| formula | space group | functional | remark | total-energy difference E − E_Cmc21 [meV per atom] |
|---|---|---|---|---|
| alpha-SnO | P4/nmm | PBE+D3 | doubtful: it includes the strain energy of another functional's geometry | -127.9 |
| BiPd | R-3m | WC | doubtful: it includes the strain energy of another functional's geometry | 168.1 |